Calculated properties

crystal & system & method & remark & log10 of the rate constant from the adsorbed state in s⁻¹ at 250 °C \\
\hline
amorphous SiO$_{2}$ with 4.1 OH per nm² plus the O-MoOF$_{3}$* groups left by O-H* + MoOF$_{4}$ → O-MoOF$_{3}$* + HF & reaction MoOF3* + H2 → MoHF3(OH)*, 1.45 nm² supercell, gas pressure 10 Pa & transition-state theory on ωB97M-V//r2SCAN+rVV10 & not checked against measurements; one patch of a glass that a learned potential made; the slab has a lower form; with estimated vibrations & -15.0 \\